Computed values

compound	space group	system	functional	remark	result
HfZrO4	I-4m2	-	r²SCAN	-	cell volume per atom 14 Å3/atom
LaCoP	I41md	+1.6% biaxial strain in the (001) plane	r²SCAN	without LO-TO splitting	highest phonon wavenumber at q = 0 (without LO–TO splitting) 310 cm-1
CsSiS3	P-1	uniaxial [100] strain of +1.5%	r²SCAN	-	cell volume per atom 29 Å3/atom
GaAlO3	P21/m	-	optB88-vdW	-	cell volume per atom 11 Å3/atom